| formula | space group | case | theory | remark | result |
|---|---|---|---|---|---|
| γ-Sn3N4 | - | n-type conduction | r2SCAN + SOC | The undoped crystal's own electrons and holes change the coefficient by 10 μV/K or more up to 10¹⁸ per cm³ at 900 K, and the second set's often at heavier doping and lower temperature too. Those values hang on the gap, and on giving electrons and holes the same relaxation time. r2SCAN usually makes a gap too narrow. HSE06 gives these bands a gap of 1.64 eV | Seebeck coefficient S at T = 900 K and doping concentration 1e+18 cm⁻³ -344 μV K⁻¹; Seebeck coefficient S at T = 900 K and doping concentration 1e+19 cm⁻³ -186 μV K⁻¹; Seebeck coefficient S at T = 900 K and doping concentration 1e+20 cm⁻³ -63 μV K⁻¹ |
| Ge2SeS | P21/m | electrons | HSE06 + SOC | - | Seebeck coefficient S at T = 600 K and doping concentration 1e+18 cm⁻³ -663 μV K⁻¹; Seebeck coefficient S at T = 600 K and doping concentration 1e+19 cm⁻³ -465 μV K⁻¹; Seebeck coefficient S at T = 600 K and doping concentration 1e+20 cm⁻³ -268 μV K⁻¹; Seebeck coefficient S at T = 600 K and doping concentration 1e+21 cm⁻³ -90 μV K⁻¹ |
| KTbS2 | R-3m | electrons | r2SCAN + SOC | - | Seebeck coefficient S at T = 600 K and doping concentration 1e+18 cm⁻³ -627 μV K⁻¹; Seebeck coefficient S at T = 600 K and doping concentration 1e+19 cm⁻³ -429 μV K⁻¹; Seebeck coefficient S at T = 600 K and doping concentration 1e+20 cm⁻³ -237 μV K⁻¹; Seebeck coefficient S at T = 600 K and doping concentration 1e+21 cm⁻³ -84 μV K⁻¹ |
| InSbF6 | C2/m | - | r²SCAN | has imaginary modes | maximum imaginary frequency in the phonon spectrum (given as negative) -85 cm^-1; highest phonon frequency ω_max 556 cm^-1 |